According to PBEsol, gadolinium-doped wurtzite GaN (33.3% of cation sites) ((0001) film, in-plane biaxial strain 0%, a single quasi-random Ga32Gd16N48 configuration) (remark: not checked against measurements) has a static dielectric constant in the c-plane, strain-clamped of 12.54 and an ε_∥(0) for E ∥ c at fixed strain of 15.79.